Crystal; Space group; Theory; Remark; Average electron effective mass [m_e]
CdZn3STe3; Amm2; rSCAN; -; 0.14
Ba2HfPtO6; Fm-3m; TASK; doubtful; 0.46
Na2CdSnCl6; R3; r²SCAN; -; 0.78
K2AlGaSe4; I-4; LDA; -; 0.25
yttrium sesquiselenide; R-3c; r²SCAN; -; 0.88
FrCsAgGaCl6; F-43m; r²SCAN; -; 0.29
BaSrLaTaO6; Cm; r2SCAN+D3(BJ); -; 0.92
CsBaCO3F; P-6m2; PBEsol; -; 0.52